Relaxed structures from a DFT study of interstitial Au at the perfect screw dislocation in Si (Fd-3m)

They can include metastable forms and reference structures, such as a clean host or a free molecule. Learned potentials proposed many of the starting structures, and made any amorphous part.

The defect in the dipole's cell (AuSi576, charge -3), relaxed in r2SCAN:
577
Lattice="20.3435 -18.8596 1.9249 19.8426 18.8596 -1.9245 0 0 15.3992" pbc="T T T"
Si 28.891 9.808 -0.969
Si 13.287 8.965 -0.679
Si 26.659 9.059 -0.741
Si 13.279 6.61 -0.615
Si 24.419 13.008 -0.587
Si 17.764 5.876 -0.455
Si 24.434 5.924 -0.539
Si 19.977 9.039 -0.494
Si 15.507 9.774 -0.546
Si 22.199 9.844 -0.542
Si 15.509 12.133 -0.515
Si 22.196 12.202 -0.491
Si 19.982 6.683 -0.45
Si 17.729 12.936 -0.445
Si 17.787 3.522 -0.312
Si 17.709 15.291 -0.314
Si 19.921 16.108 -0.297
Si 15.727 0.364 -0.018
Si 22.248 0.415 -0.022
Si 39.068 0.389 0.012
Si 19.861 18.46 -0.044
Si 13.562 -0.451 0.055
Si 5.599 0.448 0.081
Si 24.639 -3.5 0.402
Si 13.5 -2.81 0.366
Si 5.48 2.792 0.366
Si 34.505 3.469 0.376
Si 26.859 -2.69 0.549
Si 32.28 2.643 0.487
Si 11.314 -3.7 0.646
Si 7.712 3.514 0.617
Si 11.304 -6.02 0.716
Si 7.706 5.89 0.712
Si 30.016 6.637 0.821
Si 29.145 -9.026 0.934
Si 29.148 -6.66 0.861
Au 29.066 -0.066 0.936
Si 30.016 9.002 0.904
Si 9.054 -6.693 1.033
Si 9.926 9.02 0.983
Si 27.798 3.523 1.15
Si 27.787 5.882 1.113
Si 9.922 6.655 1.062
Si 31.363 -5.882 1.199
Si 12.163 9.764 1.2
Si 25.549 9.846 1.224
Si 31.345 -3.499 1.305
Si 25.548 12.209 1.29
Si 6.77 -2.662 1.368
Si 12.199 2.684 1.359
Si 14.41 5.844 1.353
Si 16.633 6.646 1.444
Si 23.325 6.703 1.399
Si 16.63 9.002 1.393
Si 23.322 9.061 1.365
Si 18.851 9.807 1.431
Si 14.386 12.915 1.399
Si 4.553 -3.488 1.49
Si 33.587 -2.802 1.539
Si 25.576 2.773 1.512
Si 14.422 3.487 1.502
Si 21.103 5.903 1.483
Si 18.846 12.162 1.472
Si 21.064 12.97 1.457
Si 10.28 -0.549 1.607
Si 18.912 2.736 1.646
Si 21.125 3.548 1.618
Si 21.039 15.324 1.597
Si 33.473 -0.461 1.827
Si 23.378 -0.38 1.925
Si 2.205 0.423 1.906
Si 12.397 0.357 1.889
Si 18.964 0.386 1.927
Si 25.563 0.428 1.872
Si 35.698 0.359 1.917
Si 16.764 -0.433 1.97
Si 6.675 -0.337 2.029
Si 19.155 -16.118 2.183
Si 21.365 -15.3 2.206
Si 21.28 -3.535 2.221
Si 16.825 -2.786 2.196
Si 21.344 -12.945 2.338
Si 19.086 -6.697 2.345
Si 14.613 -3.592 2.296
Si 23.494 -2.724 2.27
Si 35.643 2.704 2.255
Si 4.355 3.583 2.291
Si 16.873 -12.219 2.372
Si 23.562 -12.14 2.416
Si 16.869 -9.861 2.425
Si 23.564 -9.782 2.449
Si 19.091 -9.053 2.387
Si 14.625 -5.947 2.423
Si 21.305 -5.89 2.359
Si 14.649 -13.027 2.455
Si 25.794 -6.617 2.526
Si 10.152 -2.772 2.516
Si 31.146 3.454 2.547
Si 12.406 -9.101 2.616
Si 25.786 -8.975 2.587
Si 12.41 -6.75 2.627
Si 28.044 -3.465 2.607
Si 28.031 -5.839 2.724
Si 8.81 2.869 2.662
Si 31.146 5.823 2.682
Si 8.706 0.561 2.935
Si 28.896 9.812 2.881
Si 7.936 -5.87 3.023
Si 32.512 -6.744 3.116
Si 7.944 -3.501 3.148
Si 28.907 2.802 3.073
Si 11.057 5.853 3.054
Si 26.68 6.664 3.099
Si 26.672 9.034 3.108
Si 28.794 0.483 3.202
Si 11.057 3.486 3.196
Si 13.283 6.634 3.237
Si 13.281 8.995 3.171
Si 30.254 -2.743 3.271
Si 24.447 5.916 3.314
Si 15.508 9.781 3.302
Si 22.197 9.837 3.304
Si 15.506 12.137 3.332
Si 24.415 12.998 3.25
Si 24.469 3.561 3.444
Si 17.756 5.87 3.392
Si 19.977 6.677 3.397
Si 19.974 9.033 3.353
Si 22.193 12.195 3.354
Si 17.725 12.942 3.404
Si 34.718 -3.589 3.455
Si 3.405 -2.715 3.471
Si 15.561 2.698 3.483
Si 17.777 3.513 3.532
Si 17.707 15.298 3.536
Si 36.932 -2.783 3.551
Si 22.252 2.762 3.558
Si 19.918 16.111 3.555
Si 3.249 -0.374 3.819
Si 36.886 -0.428 3.784
Si 15.595 0.356 3.842
Si 22.304 0.411 3.834
Si 39.091 0.389 3.833
Si 19.848 18.462 3.824
Si 13.371 -0.459 3.937
Si 20.106 -0.401 3.865
Si 26.715 -0.355 3.852
Si 32.495 0.349 3.883
Si 5.41 0.445 3.899
Si 22.491 -16.087 4.106
Si 18.021 -15.344 4.136
Si 17.949 -3.568 4.135
Si 20.161 -2.753 4.116
Si 13.485 -2.804 4.214
Si 5.466 2.802 4.216
Si 34.52 3.485 4.246
Si 18 -12.987 4.277
Si 24.683 -12.924 4.343
Si 20.22 -12.177 4.271
Si 20.215 -9.821 4.313
Si 15.751 -6.728 4.336
Si 22.433 -6.659 4.31
Si 17.969 -5.923 4.264
Si 24.633 -3.496 4.263
Si 13.531 -12.251 4.429
Si 15.75 -9.086 4.366
Si 22.437 -9.016 4.359
Si 24.656 -5.855 4.41
Si 26.851 -2.687 4.407
Si 30.429 -0.593 4.367
Si 32.302 2.674 4.384
Si 26.906 -12.145 4.516
Si 13.532 -9.896 4.497
Si 26.91 -9.789 4.529
Si 11.254 -3.531 4.461
Si 7.652 3.686 4.502
Si 11.263 -5.907 4.551
Si 7.667 6.006 4.577
Si 29.151 -6.68 4.709
Si 30.018 6.64 4.673
Si 29.14 -9.039 4.779
Si 9.93 9.029 4.835
Si 30.018 9.005 4.751
Si 9.049 -6.682 4.888
Si 9.919 6.67 4.908
Si 31.41 -6.033 5.037
Si 27.795 5.885 5.012
Si 31.422 -3.717 5.115
Si 27.806 3.519 5.094
Si 12.167 9.763 5.078
Si 25.541 9.852 5.056
Si 25.536 12.21 5.133
Si 6.777 -2.694 5.185
Si 12.207 2.652 5.235
Si 14.407 5.833 5.199
Si 23.321 6.703 5.243
Si 16.63 9.001 5.24
Si 23.318 9.06 5.211
Si 4.557 -3.504 5.327
Si 21.101 5.903 5.327
Si 16.629 6.642 5.292
Si 18.852 9.808 5.277
Si 18.85 12.165 5.317
Si 14.394 12.909 5.257
Si 21.07 12.975 5.302
Si 33.606 -2.814 5.391
Si 25.578 2.779 5.386
Si 14.427 3.471 5.353
Si 21.05 15.331 5.442
Si 8.688 0.537 5.456
Si 18.909 2.737 5.488
Si 21.123 3.547 5.461
Si 33.685 -0.453 5.705
Si 6.571 -0.371 5.733
Si 18.972 0.385 5.739
Si 16.779 -0.433 5.764
Si 23.425 -0.373 5.8
Si 2.207 0.423 5.801
Si 25.633 0.436 5.755
Si 35.848 0.361 5.772
Si 12.289 0.325 5.879
Si 19.16 -16.121 6.024
Si 21.371 -15.307 6.05
Si 16.822 -2.783 6.035
Si 14.611 -3.593 6.14
Si 21.285 -3.529 6.078
Si 23.501 -2.717 6.134
Si 35.678 2.702 6.104
Si 4.353 3.582 6.146
Si 21.347 -12.952 6.185
Si 16.879 -12.21 6.227
Si 19.094 -9.048 6.239
Si 19.089 -6.692 6.2
Si 21.309 -5.884 6.212
Si 14.659 -13.017 6.32
Si 23.566 -12.149 6.266
Si 16.873 -9.854 6.278
Si 23.562 -9.793 6.298
Si 14.628 -5.948 6.264
Si 12.404 -9.092 6.44
Si 25.79 -9.013 6.433
Si 12.405 -6.734 6.43
Si 25.788 -6.651 6.374
Si 28.015 -3.51 6.446
Si 8.816 2.757 6.37
Si 31.13 3.471 6.421
Si 10.158 -2.881 6.505
Si 31.137 5.841 6.542
Si 28.016 -5.874 6.57
Si 28.891 9.812 6.727
Si 10.259 -0.574 6.785
Si 30.435 -0.631 6.793
Si 7.919 -5.868 6.877
Si 11.041 5.846 6.896
Si 26.649 6.729 6.934
Si 26.655 9.075 6.948
Si 32.518 -6.747 7.014
Si 7.911 -3.503 7.023
Si 30.277 -2.937 6.984
Si 28.918 2.739 7.026
Si 11.025 3.478 7.016
Si 13.291 8.957 7.02
Si 13.28 6.604 7.084
Si 24.417 13.012 7.1
Si 17.761 5.878 7.24
Si 24.435 5.927 7.162
Si 19.98 6.684 7.243
Si 19.976 9.041 7.201
Si 15.509 9.77 7.153
Si 22.198 9.846 7.15
Si 15.514 12.128 7.185
Si 22.195 12.204 7.204
Si 34.729 -3.596 7.307
Si 3.423 -2.712 7.311
Si 15.575 2.708 7.338
Si 24.45 3.574 7.301
Si 17.732 12.933 7.254
Si 36.938 -2.784 7.41
Si 22.237 2.767 7.407
Si 17.785 3.524 7.38
Si 17.716 15.288 7.386
Si 19.926 16.108 7.402
Si 32.454 0.313 7.608
Si 13.558 -0.45 7.748
Si 3.376 -0.37 7.677
Si 20.069 -0.399 7.707
Si 36.909 -0.434 7.676
Si 15.721 0.365 7.672
Si 22.275 0.415 7.675
Si 39.09 0.391 7.703
Si 19.869 18.459 7.654
Si 26.674 -0.358 7.774
Si 5.598 0.449 7.779
Si 22.486 -16.084 7.963
Si 18.042 -15.335 7.985
Si 17.94 -3.562 7.982
Si 20.151 -2.75 7.965
Si 28.818 0.536 7.994
Si 18.012 -12.981 8.126
Si 20.228 -12.173 8.118
Si 17.963 -5.918 8.113
Si 24.648 -3.496 8.117
Si 13.498 -2.809 8.062
Si 5.479 2.792 8.065
Si 34.529 3.471 8.084
Si 24.685 -12.923 8.202
Si 20.221 -9.818 8.162
Si 15.748 -9.08 8.217
Si 22.442 -9.012 8.207
Si 15.743 -6.723 8.187
Si 22.438 -6.656 8.16
Si 32.312 2.646 8.206
Si 13.524 -12.232 8.282
Si 13.521 -9.868 8.345
Si 24.662 -5.855 8.256
Si 11.313 -3.699 8.344
Si 26.871 -2.687 8.272
Si 7.711 3.512 8.317
Si 26.901 -12.128 8.414
Si 26.908 -9.776 8.408
Si 11.304 -6.019 8.414
Si 7.706 5.886 8.412
Si 30.015 6.669 8.526
Si 29.145 -9.034 8.635
Si 29.15 -6.669 8.564
Si 30.019 9.027 8.606
Si 9.053 -6.689 8.73
Si 9.928 9.013 8.684
Si 27.763 5.995 8.837
Si 9.923 6.65 8.762
Si 31.383 -5.943 8.902
Si 27.752 3.671 8.893
Si 12.17 9.742 8.905
Si 25.537 9.873 8.908
Si 31.389 -3.585 8.996
Si 25.541 12.229 8.981
Si 6.769 -2.661 9.066
Si 12.2 2.684 9.058
Si 14.41 5.845 9.055
Si 16.633 6.646 9.143
Si 23.314 6.713 9.092
Si 16.631 9.002 9.094
Si 23.316 9.07 9.061
Si 18.852 9.806 9.13
Si 14.393 12.906 9.101
Si 4.551 -3.485 9.184
Si 33.609 -2.813 9.237
Si 25.566 2.785 9.229
Si 14.422 3.488 9.201
Si 21.095 5.908 9.176
Si 18.847 12.162 9.173
Si 21.065 12.97 9.156
Si 10.279 -0.548 9.305
Si 18.902 2.739 9.339
Si 21.113 3.553 9.311
Si 21.039 15.324 9.299
Si 33.561 -0.464 9.515
Si 23.366 -0.365 9.646
Si 2.211 0.423 9.605
Si 12.397 0.358 9.585
Si 18.951 0.388 9.607
Si 25.552 0.44 9.643
Si 35.763 0.36 9.607
Si 16.755 -0.431 9.656
Si 6.672 -0.337 9.729
Si 19.164 -16.117 9.879
Si 21.371 -15.298 9.904
Si 21.282 -3.529 9.922
Si 16.823 -2.783 9.892
Si 21.347 -12.943 10.037
Si 19.089 -6.693 10.046
Si 14.612 -3.588 9.994
Si 23.494 -2.708 9.977
Si 35.673 2.705 9.955
Si 4.357 3.583 9.991
Si 16.881 -12.215 10.074
Si 23.564 -12.138 10.116
Si 16.874 -9.857 10.126
Si 23.565 -9.78 10.149
Si 19.095 -9.05 10.087
Si 14.627 -5.942 10.122
Si 21.308 -5.884 10.06
Si 14.659 -13.024 10.159
Si 25.794 -6.616 10.229
Si 10.152 -2.77 10.214
Si 31.16 3.492 10.234
Si 12.41 -9.089 10.316
Si 25.786 -8.974 10.289
Si 12.413 -6.74 10.327
Si 28.045 -3.47 10.321
Si 28.03 -5.845 10.424
Si 8.81 2.868 10.363
Si 31.154 5.854 10.379
Si 28.848 0.558 10.492
Si 8.705 0.56 10.635
Si 28.892 9.831 10.582
Si 7.934 -5.864 10.72
Si 28.91 2.878 10.735
Si 32.526 -6.773 10.824
Si 7.944 -3.497 10.846
Si 11.058 5.851 10.756
Si 26.634 6.763 10.788
Si 26.65 9.104 10.804
Si 30.284 -2.809 10.916
Si 11.059 3.484 10.897
Si 13.285 6.632 10.943
Si 13.283 8.992 10.882
Si 24.428 5.938 11.011
Si 15.51 9.779 11.006
Si 22.195 9.841 11.004
Si 15.507 12.135 11.038
Si 24.415 12.999 10.954
Si 24.436 3.582 11.14
Si 17.755 5.871 11.092
Si 19.975 6.678 11.097
Si 19.974 9.034 11.054
Si 22.192 12.197 11.055
Si 17.726 12.941 11.107
Si 34.728 -3.597 11.158
Si 3.405 -2.716 11.171
Si 15.559 2.7 11.183
Si 17.775 3.515 11.232
Si 17.705 15.297 11.243
Si 36.94 -2.787 11.252
Si 22.225 2.773 11.255
Si 19.916 16.11 11.259
Si 3.247 -0.376 11.523
Si 20.063 -0.401 11.55
Si 36.91 -0.433 11.489
Si 15.596 0.358 11.539
Si 22.238 0.422 11.516
Si 32.583 0.374 11.526
Si 39.107 0.389 11.536
Si 19.844 18.46 11.535
Si 13.372 -0.456 11.635
Si 26.859 -0.267 11.6
Si 5.409 0.444 11.601
Si 30.493 -0.577 11.736
Si 22.493 -16.087 11.806
Si 18.041 -15.338 11.836
Si 17.945 -3.567 11.832
Si 20.153 -2.751 11.812
Si 13.486 -2.8 11.913
Si 5.466 2.802 11.917
Si 34.539 3.494 11.935
Si 18.01 -12.982 11.977
Si 24.683 -12.924 12.043
Si 20.228 -12.17 11.971
Si 20.222 -9.813 12.013
Si 15.752 -6.723 12.034
Si 22.445 -6.642 12.01
Si 17.969 -5.921 11.962
Si 24.658 -3.453 11.959
Si 13.541 -12.236 12.127
Si 15.755 -9.079 12.065
Si 22.445 -9.004 12.058
Si 24.669 -5.824 12.109
Si 26.884 -2.628 12.118
Si 32.326 2.687 12.053
Si 26.907 -12.146 12.216
Si 13.537 -9.884 12.196
Si 26.911 -9.791 12.229
Si 11.255 -3.524 12.161
Si 7.653 3.686 12.203
Si 11.264 -5.899 12.251
Si 7.667 6.007 12.277
Si 29.152 -6.682 12.408
Si 30.015 6.659 12.365
Si 30.019 9.019 12.449
Si 29.141 -9.041 12.478
Si 9.93 9.031 12.536
Si 9.049 -6.668 12.588
Si 9.92 6.671 12.608
Si 31.412 -6.037 12.726
Si 27.751 3.643 12.694
Si 27.764 5.974 12.656
Si 31.425 -3.722 12.804
Si 12.161 9.779 12.782
Si 25.535 9.864 12.775
Si 25.535 12.219 12.844
Si 6.777 -2.694 12.886
Si 12.21 2.652 12.937
Si 14.409 5.832 12.904
Si 23.314 6.711 12.947
Si 16.631 9 12.944
Si 23.314 9.066 12.915
Si 4.557 -3.503 13.029
Si 21.096 5.906 13.03
Si 16.631 6.641 12.996
Si 18.854 9.806 12.98
Si 18.851 12.164 13.021
Si 14.388 12.916 12.958
Si 21.071 12.974 13.006
Si 33.605 -2.809 13.082
Si 25.559 2.787 13.06
Si 14.43 3.47 13.057
Si 21.049 15.331 13.145
Si 8.69 0.537 13.157
Si 18.901 2.738 13.19
Si 21.112 3.552 13.165
Si 6.572 -0.371 13.434
Si 33.692 -0.446 13.392
Si 18.961 0.387 13.441
Si 25.52 0.425 13.401
Si 16.772 -0.432 13.467
Si 23.329 -0.365 13.469
Si 2.204 0.42 13.507
Si 35.855 0.363 13.464
Si 12.295 0.326 13.582
Si 19.167 -16.121 13.728
Si 16.821 -2.782 13.735
Si 21.376 -15.307 13.752
Si 14.611 -3.59 13.84
Si 21.281 -3.529 13.772
Si 23.489 -2.705 13.822
Si 35.675 2.702 13.803
Si 4.353 3.583 13.848
Si 21.35 -12.951 13.886
Si 16.885 -12.206 13.925
Si 19.096 -9.046 13.938
Si 19.089 -6.691 13.898
Si 21.307 -5.883 13.911
Si 14.666 -13.011 14.015
Si 23.568 -12.146 13.965
Si 16.876 -9.85 13.977
Si 23.564 -9.79 13.997
Si 14.628 -5.945 13.963
Si 28.418 0.505 13.955
Si 12.405 -9.083 14.138
Si 25.791 -9.008 14.13
Si 12.406 -6.728 14.129
Si 25.791 -6.645 14.069
Si 28.014 -3.503 14.127
Si 8.816 2.758 14.07
Si 31.128 3.461 14.07
Si 10.16 -2.879 14.206
Si 30.486 -0.61 14.217
Si 31.132 5.831 14.225
Si 28.018 -5.865 14.266
Si 10.263 -0.572 14.487
Si 28.877 2.761 14.505
Si 7.919 -5.865 14.582
Si 30.262 -2.889 14.632
Si 11.041 5.847 14.597
Si 26.655 6.708 14.643
Si 32.507 -6.724 14.722
Si 7.912 -3.5 14.725
Si 11.026 3.479 14.717
Si 34.713 -3.588 15.01
Si 3.423 -2.715 15.016
Si 15.577 2.706 15.042
Si 24.449 3.569 14.988
Si 36.925 -2.781 15.113
Si 22.234 2.766 15.106
Si 32.419 0.322 15.269
Si 3.377 -0.372 15.381
Si 20.052 -0.4 15.414
Si 26.666 -0.373 15.384
Si 36.879 -0.43 15.389
Si 22.486 -16.086 15.667
Si 18.04 -15.335 15.685
Si 17.939 -3.564 15.682
Si 20.15 -2.751 15.663
Si 18.011 -12.982 15.826
Si 20.227 -12.174 15.818
Si 17.961 -5.92 15.813
Si 24.685 -12.922 15.902
Si 20.22 -9.819 15.862
Si 15.746 -9.082 15.916
Si 22.44 -9.015 15.906
Si 15.742 -6.725 15.886
Si 22.436 -6.659 15.857
Si 13.519 -12.234 15.974
Si 13.519 -9.869 16.042
Si 24.658 -5.857 15.952
Si 26.902 -12.125 16.113
Si 26.909 -9.772 16.105
